CaHfO3 perovskite, (110) film at 0% biaxial strain, space group P-1, pseudocubic axes a ≤ b by DFT (PBEsol) (remark: the same calculation in r2SCAN+rVV10 missed its lab check; r2SCAN+rVV10 missed a lab check of how strain shifts anatase's soft mode) → wavenumber of the soft transverse optical phonon polarised along a 80 cm-1, soft-mode wavenumber along b 180 cm-1, wavenumber of the soft transverse optical phonon polarised along c 180 cm-1, fractional soft-mode contribution to ε_ion along a 0.40, soft-mode fraction of the ionic dielectric constant along b 0.22, soft-mode fraction of the ionic dielectric constant along c 0.22
coherent rutile TiO2/ZrO2 multilayer with periodic (001) stacking, 1 and 3 cation planes in turn, stress-free, space group Cmmm, the ideal rutile cell's axes a ≤ b by DFT (PBEsol) (remark: the same calculation in r2SCAN+rVV10 missed its lab check; undoped rutile TiO2 comes out much too soft) → wavenumber of the soft transverse optical phonon polarised along a 152 cm-1, soft-mode wavenumber along b 152 cm-1, wavenumber of the soft transverse optical phonon polarised along c 92 cm-1, fractional soft-mode contribution to ε_ion along a 0.39, soft-mode fraction of the ionic dielectric constant along b 0.39, soft-mode fraction of the ionic dielectric constant along c 0.47
SrTiO3 perovskite, (111) film at +3% biaxial strain, space group Cc, pseudocubic axes a ≤ b ≤ c by DFT (LDA) (remark: the same calculation in r2SCAN+rVV10 missed its lab check; the cell is polar, so this may be a frozen ferroelectric's response; r2SCAN+rVV10 missed a lab check of how strain shifts anatase's soft mode; omits the quantum motion that keeps real SrTiO3 non-polar) → wavenumber of the soft transverse optical phonon polarised along a 54 cm-1, soft-mode wavenumber along b 50 cm-1, wavenumber of the soft transverse optical phonon polarised along c 50 cm-1, fractional soft-mode contribution to ε_ion along a 0.26, soft-mode fraction of the ionic dielectric constant along b 0.46, soft-mode fraction of the ionic dielectric constant along c 0.43
(001) MgO/BeO superlattice in the rock-salt structure, 3 and 1 cation planes in turn, stress-free, space group P21, pseudocubic axes a ≤ b by r²SCAN+rVV10 (remark: this method missed its lab check; functionals give different space groups) → wavenumber of the soft transverse optical phonon polarised along a 420 cm-1, soft-mode wavenumber along b 409 cm-1, wavenumber of the soft transverse optical phonon polarised along c 256 cm-1, fractional soft-mode contribution to ε_ion along a 0.44, soft-mode fraction of the ionic dielectric constant along b 0.51, soft-mode fraction of the ionic dielectric constant along c 0.28
perovskite SrTiO3:Sc,Ta (1 Sc_Ti + 1 Ta_Ti per 8 f.u.), lowest arrangement found, stress-free, space group P1, pseudocubic axes a ≤ b ≤ c by r²SCAN+rVV10 (remark: this method missed its lab check; functionals give different space groups; the cell is polar, so this may be a frozen ferroelectric's response; omits the quantum motion that keeps real SrTiO3 non-polar) → wavenumber of the soft transverse optical phonon polarised along a 87 cm-1, soft-mode wavenumber along b 44 cm-1, wavenumber of the soft transverse optical phonon polarised along c 152 cm-1, fractional soft-mode contribution to ε_ion along a 0.34, soft-mode fraction of the ionic dielectric constant along b 0.11, soft-mode fraction of the ionic dielectric constant along c 0.18
perovskite-type SrTiO3/BaTiO3 superlattice with (110) interfaces, 1 and 1 cation planes in turn, stress-free, space group Pm, pseudocubic axes a ≤ b by r²SCAN+rVV10 (remark: this method missed its lab check; the cell is polar, so this may be a frozen ferroelectric's response; omits the quantum motion that keeps real SrTiO3 non-polar) → wavenumber of the soft transverse optical phonon polarised along a 102 cm-1, soft-mode wavenumber along b 102 cm-1, wavenumber of the soft transverse optical phonon polarised along c 85 cm-1, fractional soft-mode contribution to ε_ion along a 0.14, soft-mode fraction of the ionic dielectric constant along b 0.14, soft-mode fraction of the ionic dielectric constant along c 0.82
(Al, Mo) co-doped rutile TiO2 with 2 Al and 1 Mo on Ti sites in 8 formula units, lowest arrangement found, stress-free, space group Imm2, the ideal rutile cell's axes a ≤ b by DFT (LDA) (remark: the same calculation in r2SCAN+rVV10 missed its lab check; the cell is polar, so this may be a frozen ferroelectric's response; undoped rutile TiO2 comes out much too soft) → wavenumber of the soft transverse optical phonon polarised along a 203 cm-1, soft-mode wavenumber along b 203 cm-1, wavenumber of the soft transverse optical phonon polarised along c 204 cm-1, fractional soft-mode contribution to ε_ion along a 0.18, soft-mode fraction of the ionic dielectric constant along b 0.18, soft-mode fraction of the ionic dielectric constant along c 0.30
Ca-doped SrTiO3 perovskite (4 Ca replacing Sr per 8 f.u.), one quasi-random cell, (111) film at 0% biaxial strain, space group P1, pseudocubic axes a ≤ b ≤ c by DFT (LDA) (remark: the same calculation in r2SCAN+rVV10 missed its lab check; the perovskite cell's tilts and polarity may come from its cation order; the cell is polar, so this may be a frozen ferroelectric's response; r2SCAN+rVV10 missed a lab check of how strain shifts anatase's soft mode; omits the quantum motion that keeps real SrTiO3 non-polar) → wavenumber of the soft transverse optical phonon polarised along a 105 cm-1, soft-mode wavenumber along b 29 cm-1, wavenumber of the soft transverse optical phonon polarised along c 63 cm-1, fractional soft-mode contribution to ε_ion along a 0.30, soft-mode fraction of the ionic dielectric constant along b 0.88, soft-mode fraction of the ionic dielectric constant along c 0.13
LaAlO3 perovskite, (001) film at +1% biaxial strain, space group Imma, pseudocubic axes a ≤ b by DFT (PBEsol) (remark: the same calculation in r2SCAN+rVV10 missed its lab check; r2SCAN+rVV10 missed a lab check of how strain shifts anatase's soft mode) → wavenumber of the soft transverse optical phonon polarised along a 155 cm-1, soft-mode wavenumber along b 155 cm-1, wavenumber of the soft transverse optical phonon polarised along c 172 cm-1, fractional soft-mode contribution to ε_ion along a 0.47, soft-mode fraction of the ionic dielectric constant along b 0.47, soft-mode fraction of the ionic dielectric constant along c 0.79
LaLuO3 perovskite, (001) film at -3% biaxial strain, space group P21/m, pseudocubic axes a ≤ b by DFT (PBEsol) (remark: the same calculation in r2SCAN+rVV10 missed its lab check; r2SCAN+rVV10 missed a lab check of how strain shifts anatase's soft mode) → wavenumber of the soft transverse optical phonon polarised along a 136 cm-1, soft-mode wavenumber along b 64 cm-1, wavenumber of the soft transverse optical phonon polarised along c 68 cm-1, fractional soft-mode contribution to ε_ion along a 0.17, soft-mode fraction of the ionic dielectric constant along b 0.42, soft-mode fraction of the ionic dielectric constant along c 0.27
rock-salt MgO supercell with 1 of its 16 Mg atoms replaced by Be, (001) film clamped to the lattice of VN, space group Cm, pseudocubic axes a ≤ b by r²SCAN+rVV10 (remark: this method missed its lab check; r2SCAN+rVV10 missed a lab check of how strain shifts anatase's soft mode) → wavenumber of the soft transverse optical phonon polarised along a 500 cm-1, soft-mode wavenumber along b 500 cm-1, wavenumber of the soft transverse optical phonon polarised along c 356 cm-1, fractional soft-mode contribution to ε_ion along a 0.19, soft-mode fraction of the ionic dielectric constant along b 0.19, soft-mode fraction of the ionic dielectric constant along c 0.26
coherent rutile TiO2/HfO2 multilayer with periodic (001) stacking, 3 and 1 cation planes in turn, stress-free, space group Imma, the ideal rutile cell's axes a ≤ b by DFT (PBEsol) (remark: the same calculation in r2SCAN+rVV10 missed its lab check; undoped rutile TiO2 comes out much too soft) → wavenumber of the soft transverse optical phonon polarised along a 166 cm-1, soft-mode wavenumber along b 166 cm-1, wavenumber of the soft transverse optical phonon polarised along c 51 cm-1, fractional soft-mode contribution to ε_ion along a 0.71, soft-mode fraction of the ionic dielectric constant along b 0.71, soft-mode fraction of the ionic dielectric constant along c 0.73